First-principles data

We ran r2SCAN + T-matrix and Boltzmann transport on W_Al in wurtzite AlN [P6₃mc] (+3 charge state, 1 × 10²⁰ defects per cm³, excluding scattering by free carriers, isotropic average) (remark: this method missed its lab check on dopants that give free carriers; the defect's scattering is probably a little low) and found that its reduction of the lattice thermal conductivity at 300 K is 74 % and its added thermal resistivity at 300 K is 8.5 m K/kW.
When the reaction [TiOCl₂(OH)₂]²⁻ + Cl⁻ + H⁺ ⇌ [TiOCl₃(OH)]²⁻ + H₂O in aqueous solution is calculated with ωB97M-V/C-PCM//B3LYP-D4 with no outer waters and a literature proton hydration energy (remark: not checked against measurements, and ωB97M-V/SMD's mean absolute error on binding constants is 8.1 log units), the log10 of the equilibrium constant at 25 °C is 6.8.
When an N atom (bonded to 5 Ti at 2.08 to 2.13 Å; 2.4 Å into the electrode from the electrode's outer plane) in a stack of TiN(001)/monoclinic HfO₂(010)/TiN(001) capacitor with excess oxygen (7.5 atoms/nm²) is calculated with DFT-r2SCAN (remark: one small model of the interface), the Bader charge of N (ground state) is -1.70 e.
We ran DFT-r2SCAN on an O atom (bonded to 4 In; 2.94 Å from the defect) at interstitial H (charge -1; as H on metal; nearest metals In at 1.9 Å, In at 1.9 Å, In at 2.7 Å, In at 2.7 Å and In at 3.4 Å) in amorphous In2O3 (remark: not checked against measurements; a learned potential made the glass; usually not the lowest form at this charge; includes a lasting rearrangement of the glass; without the cell's charged background, about 0.2 eV higher per unit of positive charge; with the core hole its sign may differ) and found that its initial-state O 1s binding-energy shift (relative to its element's mean in the defect-free film) is 0.43 eV and its initial-state O 1s binding-energy shift (relative to the same atom without the defect) is 0.07 eV.
We ran LAK on r2SCAN geometries on a Ga atom (bonded to 4 O; 3.23 Å from the defect) at interstitial H (charge +1; as a hydroxyl; nearest metals Zn at 2.4 Å, In at 2.6 Å, In at 2.9 Å, In at 3.1 Å and Ga at 3.2 Å) in underdense amorphous InGaZnO₄ of density 5.24 g/cm³ (remark: such values missed their lab check; a learned potential made the glass) and found that its quadrupole coupling C_Q of ⁷¹Ga is 13.3 MHz.
We ran rev-vdW-DF2 on a substitutional Mg impurity at a lattice site 1.2 Å beneath the (110) surface of Cu and found that its height of Mg above the clean surface's top atoms is -0.90 Å, its displacement of Mg from the lattice site is 0.26 Å, its distance from Mg to the nearest Cu is 2.57 Å, its Bader charge of Mg is 1.46 e and its largest displacement of a host atom is 0.21 Å.
We ran DFT-r2SCAN on wurtzite Zn0.67Mg0.33O with Na on 4.17% of the cation sites and compensating vacancies on 2.08% of the O sites (stress-free, one quasi-random Zn30Mg16Na2O47 cell, single domain) (remark: the same calculation in r2SCAN+rVV10 missed its lab check) and found that its piezoelectric constant d33 is 17.0 pm/V, its piezoelectric constant d31 is -7.4 pm/V, its piezoelectric constant d15 is -10.7 pm/V and its piezoelectric constant d33,f of a clamped film (along c) is 8.65 pm/V.
When Ca single atom + V_S(top) + V_S(bottom), same column, in free-standing 1H-TaS₂ monolayer (adsorbed state, relaxed) is calculated with rev-vdW-DF2, the Bader charge of Ca is 1.41 e, the Hirshfeld moment of Ca is 0.03 μB, the net spin moment is 0.86 μB, the shortest Ca-S distance is 2.70 Å and the shortest Ca-Ta distance is 3.20 Å.
We ran r2SCAN + Boltzmann transport with a constant mean free path on Ni3Sn2 [Pnma] (r2SCAN structure, axes b < a < c) (remark: this method missed its lab check; the bands' parts of the mean Hall coefficient nearly cancel, so unequal scattering could change even its sign) and found that its apparent carrier density from the size of the mean Hall coefficient at 295 K is 4.69 ×10²² cm⁻³ and its Hall mobility at 295 K per nm of mean free path is 0.925 cm²/(V s).
When the elementary step MoO(NH)Cl₄* → MoOCl₄* + NH* on the Mo/N termination of β-Mo₂N(001) is calculated with RPBE//rev-vdW-DF2 (remark: this method puts whole depositions too far uphill), the reaction energy (each species adsorbed separately) is -2.58 eV.
When an O atom (bonded to 3 In and 1 Zn; 3.89 Å from the defect) at an O vacancy holding two H (charge +2; as one H on metal and a hydroxyl; the missing O was bonded to 1 In and 3 Zn; nearest metals Zn at 1.8 Å, In at 2.0 Å, Zn at 2.4 Å, Zn at 2.4 Å and In at 3.6 Å) in non-crystalline In–Ga–Zn oxide with [In]:[Ga]:[Zn] = 5:1:6 is calculated with DFT-r2SCAN (remark: such values missed their lab check; a learned potential made the glass; includes a lasting rearrangement of the glass), the quadrupole coupling C_Q of ¹⁷O is 2.66 MHz and the field-gradient asymmetry η is 0.53.
When the reaction Si-H + H2 → Si-H + H2 of one molecule with one Si-H bond in a-SiC:H with 42 at.% H (modeled as Si₄₀C₄₄H₆₀) (at one Si–H bond of length 1.5 Å chosen for an energetically low product, with nearest neighbours 1 H and 3 C for the attacked atom and 1 Si for the leaving atom) is calculated with PBE0-D3(BJ) on r2SCAN+rVV10 geometries (remark: barely checked against measurements; the glass is a bond-switching model; other bonds change too; probably about 0.2 eV too low, to judge by coupled cluster on molecules), the transition-state energy (relative to the free gas and the empty glass) is 2.62 eV and the activation barrier (from the molecule's lowest state beside the bond) is 2.73 eV.
We ran LC-ωPBE-D3(BJ)/SMD//B3LYP-D4 with no outer waters on the aqueous conversion of [InCl4(H2O)2]⁻ (distorted octahedral, singlet) to [InCl4(H2O)]⁻ (trigonal bipyramidal, singlet) (balanced by liquid water) (remark: not checked against measurements) and found that its standard Gibbs energy change at 25 °C is -7.7 kJ/mol.
When the gas-phase dissociative electron attachment e⁻ + InMe(NH3) → InMe⁻ + NH3 is calculated with r2SCAN-D4//ωB97X-D3(BJ) (remark: not checked against measurements), the thermochemical threshold energy at 0 K is 0.07 eV.
When a Ga atom (bonded to 4 O; 3.97 Å from the defect) at an O vacancy holding one H (charge +1; as H on metal; the missing O was bonded to 2 Ga and 1 Zn; nearest metals Ga at 1.7 Å, Zn at 1.9 Å, Ga at 2.1 Å, Ga at 2.9 Å and In at 3.5 Å) in non-crystalline In–Ga–Zn oxide with [In]:[Ga]:[Zn] = 1:3:2 is calculated with LAK on r2SCAN geometries (remark: such values missed their lab check; a learned potential made the glass; the sign means little, as η is near 1), the quadrupole coupling C_Q of ⁷¹Ga is -14.7 MHz.
We ran PBE0-D3(BJ)/SMD//B3LYP-D4 with no outer waters and a literature proton hydration energy on the acid dissociation NH₄⁺ ⇌ NH₃ + H⁺ in water (remark: the same calculation in ωB97M-V/SMD missed its lab check; the method's mean absolute error on like measurements is 3.8 log units) and found that its pKa at 25 °C is 8.7.
When N₂H₄ adsorbed on a β-Si₃N₄(0001) surface terminated with 6.0 OH nm⁻² and 6.0 NH nm⁻² (associative (non-dissociative) adsorption at 0.67 nm⁻²) is calculated with r2SCAN+rVV10 (remark: the surface is metastable, as it has a lower form), the shortest hydrogen bond (O-H···N, from the surface's H to the acceptor) is 1.69 Å, the largest change in N-H bond length on adsorption is 0.007 Å and the largest change in N-N bond length on adsorption is 0.001 Å.
We ran PBE0-D3(BJ) on the gas-phase reaction ZnCl(OEt) → ZnHCl + MeCHO (remark: not checked against measurements) and found that its activation enthalpy at 298 K (one step) is 138.1 kJ/mol and its activation entropy at 298 K and 1 bar (one step) is -9 J/(mol K).
When an O atom (bonded to 4 In; 3.27 Å from the defect) at an O vacancy (charge 0; the missing O was bonded to 1 In, 2 Ga and 1 Zn; nearest metals Ga at 1.6 Å, In at 1.7 Å, Ga at 2.5 Å, Zn at 2.6 Å and In at 3.8 Å) in amorphous In-Ga-Zn oxide (In:Ga:Zn = 1:2:1) is calculated with DFT-r2SCAN (remark: such values missed their lab check; a learned potential made the glass), the quadrupole coupling C_Q of ¹⁷O is -1.71 MHz and the field-gradient asymmetry η is 0.76.
We ran RPBE//r2SCAN+rVV10 on the reaction Zr* + 4 F* + SiCl4(g) → Zr vacancy + ZrF3Cl(g) + SiFCl3(g) at a top Zr atom (originally bonded to 6 F) on β-ZrF₄ (100) facet (A = 1.54 nm² per surface cell) (remark: r2SCAN+rVV10 missed its lab check on which materials etch) and found that its overall reaction energy per atom removed is 0.42 eV.
We ran DFT-r2SCAN on an O atom (bonded to 3 In and 1 Ga at 1.98 to 2.43 Å) in non-crystalline In–Ga–Zn oxide with [In]:[Ga]:[Zn] = 4:1:1 (quenched structure 3, no defects) (remark: such values missed their lab check; a learned potential made the glass; the sign means little, as η is near 1) and found that its quadrupole coupling C_Q of ¹⁷O is -1.47 MHz and its field-gradient asymmetry η is 0.92.
When In_Ca in fluorite CaF₂ (under the most favourable growth conditions for the dopant, Δμ_In = 0 eV and Δμ_Ca = -5.21 eV relative to the elemental phases) is calculated with r2SCAN with HSE06 band edges (remark: not checked against measurements), the formation energy with Fermi level at valence band top (charge +1) is -5.17 eV, the formation energy with Fermi level at valence band top (charge 0) is 1.13 eV, the formation energy with Fermi level at valence band top (charge -1) is 7.15 eV, the formation energy with Fermi level at valence band top (charge -2) is 16.48 eV and the formation energy with Fermi level in mid gap is -0.45 eV.
When pyrrole adsorbed on bare Si(100), with buckled dimers (p(2×2)) (coverage 0.85 per nm², intact) is calculated with ωB97M-V//r2SCAN+rVV10 (remark: the same calculation in r2SCAN+rVV10 missed its lab check), the adsorption energy (negative if bound) is -2.01 eV.
We ran DD-RSH-CAM on Bᵢ in cristobalite-like GeSe₂ [I4̄2d] (remark: a lower state may be missing; a charge may not be stable; this method missed its lab check) and found that its highest stable charge is 3 e.
We ran harmonic transition-state theory on rev-vdW-DF2 on the dissociation of adsorbed SiHOH into adsorbed SiOH and H on Ru(101̄1) (remark: this method missed its lab check on barriers) and found that its log10 of the backward rate constant in s⁻¹ (300 °C, per site at unit coverages) is 5.0.
We ran DFT-HSE06 on a Si vacancy near the interface of SiO2 on the polar faces of 4H-SiC (model 4) (C-coordinated site (CN = 4) in 4H-SiC, d = 3.8 Å from interface 2, (0001̄) C face in contact with SiO₂) (remark: one site in one model; the defect moves or rebonds away from this site; this method missed its lab check) and found that its isotropic C-13 hyperfine coupling of the atom with the most spin (charge state 0) is 62.5 MHz.
We ran harmonic transition-state theory on optB88-vdW//rev-vdW-DF2 on the reaction Si2H6* → 2 SiH3* on Si-terminated C54-TiSi2(111) precovered with 8.8 Si per nm² (lateral cell area: 1.36 nm²) (remark: the same calculation in rev-vdW-DF2 missed its lab check on clean surfaces' barriers) and found that its log10 of the forward rate constant in s⁻¹ (200 °C) is 1.6, its log10 of the forward rate constant in s⁻¹ (300 °C) is 3.4, its log10 of the forward rate constant in s⁻¹ (400 °C) is 4.7, its log10 of the backward rate constant in s⁻¹ (300 °C, per site at unit coverages) is -3.3 and its log10 of the reaction probability per collision from the gas (300 °C) is -8.1.
When one Hf atom on a free-standing octahedral (1T) PtS₂ monolayer missing one S atom from the upper face and a nearest S atom from the lower face (adsorbed state, relaxed) is calculated with r2SCAN+rVV10, the Bader charge of Hf is 2.07 e, the Hirshfeld moment of Hf is 0.00 μB, the net spin moment is 0 μB, the shortest Hf-S distance is 2.44 Å and the shortest Hf-Pt distance is 2.52 Å.
When the (La_Hf–V_O) defect complex in monoclinic HfO₂ [P2₁/c] (O site with Hf coordination number 3 and average bond distance 2.08 Å, supercell moment 0 μB for charge +1, 1 μB for charge 0) is calculated with DFT-HSE06 (remark: the host also self-traps holes; such barriers missed their lab check, and real ones can be far lower), the classical capture barrier from the configuration-coordinate curves (hole capture at charge 0) is 2.06 eV and the Marcus capture barrier (hole capture at charge 0) is 1.48 eV.
We ran PBEsol + Kubo-Greenwood on atomic site-swapping disorder in RhAl [Pm3̄m] (degree of long-range order η = 0.00, 1 for perfect order, 0 for a random alloy, no lattice vibrations, isotropic average) (remark: not checked against measurements; the lattice partly rebuilt itself on relaxing; a cell changed shape, which a film might not allow; not fully relaxed) and found that its residual resistivity is 166 μΩ cm.
We ran BEEF-vdW on rescaled rev-vdW-DF2 geometries on As replacing one Si atom at a depth of 3.1 Å in Ni-terminated δ-Ni₂Si(100) (indices refer to a cell with b < a < c) (remark: the same calculation in rev-vdW-DF2 missed its lab check on pure metals; the clean slab may be magnetic; run without spin, though it may be magnetic) and found that its substitution energy (As taken from gaseous AsH3 minus 3/2 H2, Si returned to solid Si) is 0.36 eV.
We ran DFT-r2SCAN on an Ir atom inserted into amorphous TaN (relaxed from the largest voids, site-averaged) (remark: not checked against measurements; a learned potential made the glass; the glass settled further at some sites) and found that its solution energy (against bulk Ir) is 0.64 eV.